First-principles data

| Formula | Symmetry | Theory | Softest optical mode frequency at q = 0 (negative if unstable) [1/cm] |
|---|---|---|---|
| AgAuSn$_{2}$ | P4/mmm, No. 123 | DFT-PBEsol | 38.76 |